Relaxed structures from a DFT study of Mg on Ga's site next to S on As's site in GaAs (F-43m)

They can include metastable forms, forms that only their symmetry keeps from distorting, and reference structures, such as a clean host or a free molecule. Many lattices were held, and may come from another functional. Learned potentials proposed many of the starting structures, and made any amorphous part.

A supercell with the defect (107 As, 107 Ga, 1 Mg and 1 S atoms), relaxed in r2SCAN:
216
Lattice="0 0 -17.0037 17.0042 0 0 0 -17.0043 0" pbc="T T T"
Ga 8.498 -14.178 -16.996
Ga 0.008 -5.664 -16.997
Ga 2.881 -2.853 -16.999
Ga 5.687 -0.045 -16.998
S 1.307 -15.477 -15.7
As 7.08 -15.59 -15.585
As 12.748 -15.588 -15.586
As 4.247 -12.774 -15.564
As 9.918 -12.753 -15.587
As 15.576 -12.744 -15.601
As 1.418 -9.915 -15.586
As 7.08 -9.925 -15.587
As 12.754 -9.92 -15.589
As 4.252 -7.083 -15.586
As 9.922 -7.088 -15.588
As 15.587 -7.084 -15.588
As 7.089 -4.255 -15.584
As 1.419 -4.245 -15.585
As 12.759 -4.245 -15.587
As 4.266 -1.431 -15.62
As 9.917 -1.417 -15.586
As 15.608 -1.412 -15.565
Mg 2.744 -16.914 -14.257
Ga 11.33 -14.17 -14.167
Ga 16.966 -14.13 -14.164
Ga 2.834 -11.331 -14.17
Ga 8.512 -11.327 -14.168
Ga 14.164 -11.33 -14.162
Ga 0 -8.497 -14.167
Ga 5.668 -8.501 -14.17
Ga 11.338 -8.503 -14.169
Ga 2.836 -5.661 -14.168
Ga 8.506 -5.671 -14.173
Ga 14.162 -5.678 -14.168
Ga 5.659 -2.824 -14.193
Ga 11.335 -2.834 -14.17
Ga 8.495 -0.002 -14.167
Ga 14.165 0 -14.17
Ga 5.689 -14.175 -14.125
Ga 0.005 -2.855 -14.125
As 9.917 -15.588 -12.752
As 15.61 -15.61 -12.76
As 1.44 -12.775 -12.759
As 12.754 -12.756 -12.753
As 7.104 -12.735 -12.75
As 4.252 -9.92 -12.752
As 9.924 -9.915 -12.752
As 15.589 -9.92 -12.753
As 1.418 -7.083 -12.752
As 7.084 -7.084 -12.753
As 12.749 -7.089 -12.752
As 9.918 -4.25 -12.753
As 4.248 -4.24 -12.755
As 7.075 -1.414 -12.754
As 12.754 -1.418 -12.752
As 4.266 -15.551 -12.739
As 15.569 -4.27 -12.75
As 1.38 -1.432 -12.738
Ga 5.658 -16.979 -11.345
Ga 2.879 -14.176 -11.317
Ga 8.502 -14.171 -11.331
Ga 14.184 -14.172 -11.347
Ga 0 -11.349 -11.346
Ga 5.672 -11.336 -11.332
Ga 11.337 -11.337 -11.334
Ga 2.834 -8.501 -11.336
Ga 8.502 -8.499 -11.335
Ga 14.171 -8.503 -11.333
Ga 0.001 -5.668 -11.331
Ga 5.662 -5.66 -11.342
Ga 11.334 -5.667 -11.335
Ga 2.809 -2.824 -11.346
Ga 8.495 -2.829 -11.341
Ga 14.17 -2.838 -11.331
Ga 0.005 -0.043 -11.316
Ga 11.335 0 -11.336
As 1.419 -15.589 -9.924
As 7.089 -15.589 -9.915
As 12.76 -15.587 -9.925
As 9.921 -12.753 -9.918
As 15.591 -12.757 -9.92
As 4.254 -12.736 -9.901
As 1.417 -9.926 -9.925
As 7.086 -9.916 -9.918
As 12.754 -9.92 -9.918
As 4.251 -7.084 -9.92
As 9.918 -7.084 -9.918
As 15.587 -7.087 -9.918
As 1.419 -4.255 -9.914
As 12.751 -4.252 -9.917
As 7.083 -4.249 -9.921
As 4.249 -1.415 -9.93
As 9.918 -1.417 -9.92
As 15.57 -1.42 -9.901
Ga 8.506 -17.001 -8.498
Ga 0.007 -14.178 -8.505
Ga 5.672 -14.171 -8.503
Ga 11.34 -14.171 -8.505
Ga 2.836 -11.328 -8.492
Ga 8.503 -11.336 -8.501
Ga 14.172 -11.338 -8.504
Ga 0 -8.506 -8.505
Ga 5.668 -8.499 -8.503
Ga 11.336 -8.502 -8.502
Ga 2.831 -5.672 -8.499
Ga 8.5 -5.666 -8.504
Ga 14.17 -5.669 -8.501
Ga 0.001 -2.839 -8.502
Ga 5.662 -2.828 -8.509
Ga 11.333 -2.834 -8.503
Ga 2.836 -0.002 -8.509
Ga 14.162 -0.001 -8.493
As 4.252 -15.588 -7.087
As 9.922 -15.586 -7.082
As 15.587 -15.587 -7.086
As 1.416 -12.753 -7.086
As 7.086 -12.753 -7.084
As 12.754 -12.753 -7.086
As 4.252 -9.915 -7.081
As 9.919 -9.919 -7.085
As 15.587 -9.92 -7.086
As 1.416 -7.088 -7.082
As 7.086 -7.084 -7.086
As 12.753 -7.085 -7.085
As 4.251 -4.251 -7.086
As 9.918 -4.252 -7.086
As 15.587 -4.252 -7.083
As 1.418 -1.418 -7.087
As 7.084 -1.417 -7.086
As 12.749 -1.418 -7.081
Ga 2.837 -14.171 -5.674
Ga 8.499 -14.171 -5.664
Ga 14.17 -14.171 -5.671
Ga 0.001 -11.336 -5.671
Ga 5.67 -11.337 -5.667
Ga 11.335 -11.337 -5.669
Ga 2.835 -8.504 -5.667
Ga 8.502 -8.502 -5.668
Ga 14.171 -8.501 -5.669
Ga 0 -5.665 -5.664
Ga 5.669 -5.668 -5.671
Ga 11.336 -5.668 -5.668
Ga 2.834 -2.834 -5.669
Ga 8.502 -2.835 -5.671
Ga 14.171 -2.836 -5.667
Ga 0 -0.003 -5.674
Ga 5.668 0 -5.669
Ga 11.338 -0.001 -5.667
As 1.418 -15.588 -4.256
As 12.753 -15.585 -4.251
As 4.251 -12.756 -4.25
As 9.918 -12.753 -4.251
As 15.583 -12.749 -4.255
As 1.415 -9.92 -4.25
As 7.086 -9.92 -4.251
As 12.752 -9.918 -4.252
As 4.252 -7.09 -4.255
As 9.919 -7.085 -4.251
As 15.587 -7.084 -4.25
As 7.086 -4.253 -4.254
As 12.754 -4.252 -4.25
As 4.252 -1.418 -4.25
As 9.924 -1.418 -4.255
As 15.59 -1.417 -4.25
As 7.079 -15.587 -4.245
As 1.417 -4.245 -4.245
Ga -0.001 -14.169 -2.854
Ga 5.657 -14.171 -2.82
Ga 11.333 -14.172 -2.834
Ga 2.842 -11.33 -2.84
Ga 8.5 -11.338 -2.832
Ga 14.168 -11.334 -2.836
Ga 0.001 -8.5 -2.833
Ga 5.671 -8.503 -2.834
Ga 11.335 -8.501 -2.833
Ga 2.835 -5.678 -2.843
Ga 8.503 -5.669 -2.834
Ga 14.172 -5.666 -2.832
Ga 0.001 -2.824 -2.821
Ga 5.672 -2.838 -2.835
Ga 11.337 -2.836 -2.834
Ga 2.833 0 -2.839
Ga 8.512 -0.002 -2.843
Ga 14.164 -0.008 -2.84
As 4.245 -15.61 -1.395
As 9.918 -15.587 -1.417
As 15.576 -15.572 -1.429
As 7.084 -12.757 -1.414
As 1.402 -12.743 -1.427
As 12.749 -12.749 -1.421
As 4.251 -9.92 -1.415
As 9.918 -9.92 -1.417
As 15.584 -9.916 -1.42
As 1.417 -7.085 -1.417
As 7.086 -7.087 -1.418
As 12.754 -7.084 -1.417
As 4.254 -4.271 -1.437
As 9.92 -4.252 -1.417
As 15.591 -4.25 -1.414
As 1.44 -1.411 -1.395
As 7.103 -1.42 -1.435
As 12.753 -1.417 -1.415
Ga 14.151 -14.17 -0.001
Ga 2.843 -14.128 -0.041
Ga -0.001 -11.319 0
Ga 5.659 -11.348 0
Ga 11.333 -11.336 0.001
Ga 2.837 -8.497 0
Ga 8.499 -8.505 0
Ga 14.171 -8.499 0.001
Ga 5.673 -5.668 0
Ga 11.34 -5.665 0
Ga 8.502 -2.838 0.001
Ga 14.183 -2.825 0
Ga 11.331 -0.002 0
Ga 16.961 -0.008 -0.042
